Task: estimate the r2SCAN with half a core hole result for an O atom (neighbours Ga at 1.90 Å (which has 4 O), Zn at 2.03 Å (4 O), Zn at 2.05 Å (4 O), Zn at 2.08 Å (4 O)) in InGaZnO4 (amorphous, low density, 5.53 g/cm³) (melt-quench model no. 3, without defects, 1 eV smearing, energy calibration from the experimental ZnO peak position) (remark: not checked against measurements; a learned potential made the glass).
Answer: O K-edge absorption cross section at the 1st of 3 peaks 1.24 Mb, absolute height of the 2nd of 3 peaks in the oxygen K-edge absorption spectrum 0.92 Mb and oxygen K-edge X-ray absorption cross section at peak 3 of 3 0.47 Mb